First-principles data

## W (tungsten) (Im-3m, No. 229), kink in the step along [1-11] on the (110) surface, from the unreconstructed (17 14 -5) vicinal surface, kink spacing 11.8 Å, terrace width 9.2 Å
DFT-PBEsol results
reduction in kink energy due to relaxation: 205 meV
total coordination deficit per kink relative to the straight step (r_cut = 3.28 Å): 1.33